* diamond cubic Si in Fd-3m, B on Si's site next to interstitial C, charge 0, spin 1/2, about C2v symmetry, nucleus: Si with 4 Si at 2.34 to 2.36 Å, 4.55 Å from the atom with the most spin, mean of 4 alike: r2SCAN on HSE06 geometries (remark: the isotropic part lacks core polarization) ²⁹Si isotropic hyperfine coupling constant -2.88 MHz, anisotropic part b of the silicon-29 hyperfine interaction (where A∥ = a + 2b) -1.05 MHz